Within DFT-PBEsol, the (11-20) surface of In2Ga2STe3 in R3m (10.4 Å film) is found to have a work function of 4.5 eV.
Within DFT-PBEsol, the H2V2O5(100) surface in #12 (slab thickness = 6.0 Å) is found to have a net magnetic moment of 0.2 μB per atom.